Calculated properties

formula  space group  theory  remark  mean electron mass [electron masses]
Sn3SiS4Te4  P1  rev-vdW-DF2  doubtful  0.58
LuTeH  P-6m2  SCAN+rVV10  -  0.29
ScAlV2O8  I-4m2  TM  -  1.40
ordered BaSe0.75Te0.25  Pmmm  v2-sregTM  doubtful  0.41
Mg3SnSTeSe2  Cm  DFT-PBEsol  -  0.31
Ca2AlBiO6  P2_1/c  DFT-PBEsol  -  0.70
CaScCuSe3  P21/m  DFT-r2SCAN  doubtful  0.53
RbNiInCl6  P312  DFT (LDA)  doubtful  8.13